Crystal	Symmetry	System	Method	Remark	ΔE_sub [eV]
Ba2 O7 Ta2	Cmcm	K_Ba defect (12-fold site), 1 of 8 replaced	HSE06	doubtful: it includes the strain energy of another functional's geometry	5.50
O6 Sc1 Sr2 Ta1	C2/m	Nb_Ta defect, 1 of 4 replaced	HSE06	-	0.77
Ba1 Sb3	C2/m	Sn_Sb defect (3-fold site), 1 of 24 replaced	r2SCAN	-	0.04
Au3 Ba2 Si1	Pmm2	Zn_Au defect (next to 2 Si), 1 of 12 replaced	PBEsol	-	0.63
TiPdSi	Pnma	Bi substituting for Ti, 1 in 8	HSE06	doubtful: it includes the strain energy of another functional's geometry	4.12
D022 NbAl3	-	Sc_Al defect (site 2 of 2), 1 of 27 replaced	r2SCAN+SOC	-	1.21
Hf1 Ni1 Si2	P4/nmm	Au_Ni defect, 1 of 8 replaced	SevenNet-0 (machine-learned potential)	-	1.47
Ag2 Ba1 Bi1 P1	P4/nmm	Au_Ag defect (4-fold site), 1 of 16 replaced	HSE06	-	0.08
cubic SnTe	-	Nb_Sn defect, 1 of 16 replaced	PBEsol	-	1.63
Cs1 Mo2 O8 V1	P-3	W_Mo defect, 1 of 6 replaced	PBEsol	-	-0.48
Nb4O5	P42/nmc	As substituting for O (site 2 of 2), 1 in 20	BEEF-vdW	doubtful: it includes the strain energy of another functional's geometry	6.85
La2PtAs2	P63/mmc	Bi substituting for As (6-fold site), 1 in 12	PBEsol	-	1.05
As4 Ga7 P3	Imm2	Ge_Ga defect (site 4 of 7), 1 of 14 replaced	r2SCAN+rVV10	-	1.82
Al1 Mg5 Pd1	P4/mmm	In_Mg defect (14-fold site), 1 of 20 replaced	SevenNet-l3i5 (machine-learned potential)	-	0.05
Ca1 Mg1 O8 S2	P-3m1	Cu_Mg defect, 1 of 6 replaced	r2SCAN+rVV10	doubtful: it includes the strain energy of another functional's geometry	6.27
Cd1 Cl6 Cr1 Rb1	P312	Mn_Cr defect, 1 of 6 replaced	GAM	doubtful: it includes the strain energy of another functional's geometry	0.38
Mo1 N1 Ta1	P4/nmm	Sb_Ta defect, 1 of 8 replaced	rMS-RPBEl	doubtful: it includes the strain energy of another functional's geometry	4.62
AgInZrTe3	P-1	As substituting for Te (3-fold site), 1 in 18	PBEsol	-	0.51
As1 Cu3 S4	I-42m	Pb_Cu defect (site 1 of 2), 1 of 15 replaced	MS-B86bl	doubtful: it includes the strain energy of another functional's geometry	0.87
cubic BaFeO3	-	Sn_Fe defect, 1 of 8 replaced	HSE06	doubtful	-1.16
Al2 Hf1 Pd4 Ti1	P-6m2	Si_Al defect, 1 of 8 replaced	PBEsol	-	-0.02
Cd2 S1 Se1	P-4m2	Br_Se defect, 1 of 8 replaced	HSE06	doubtful: it includes the strain energy of another functional's geometry	0.92
Hf1 Nb1 Rh6	P-6m2	Ru_Rh defect (site 2 of 2), 1 of 18 replaced	PBEsol	-	0.69
Ge1 Hf2	I4/mcm	Ca_Hf defect, 1 of 16 replaced	MS0	doubtful: it includes the strain energy of another functional's geometry	2.31
Si3 Sr1 Zn4	P4/mmm	Zr_Sr defect, 1 of 4 replaced	r2SCAN-L	doubtful: it includes the strain energy of another functional's geometry	2.28
Co3 Mn4	R-3	Cd_Mn defect (next to 6 Co and 2 Mn), 1 of 16 replaced	r2SCAN+rVV10	doubtful: it includes the strain energy of another functional's geometry	1.34
Au1 Ga1 Sc1	P-6m2	Hg_Ga defect, 1 of 12 replaced	PBEsol	doubtful	0.80
Mg2AuIn	P4/mmm	Cu substituting for Mg, 1 in 16	r2SCAN	-	1.01
La3 N1 Te3	C2/m	P_N defect, 1 of 4 replaced	PBEsol	-	2.29
Cu1 Hf1 S4 Sc1	Imma	Cl_S defect (next to 1 Cu, 1 Hf and 2 Sc), 1 of 16 replaced	PBEsol	-	-0.24
TlSe-type InGaTe2	-	Sb_In defect, 1 of 8 replaced	r2SCAN	doubtful: the cell's symmetry or starting geometry may have kept it from a lower structure	1.78
Mg1 O4 Sn1 Zn1	Cm	F_O defect (site 5 of 6), 1 of 16 replaced	PBEsol	-	-0.09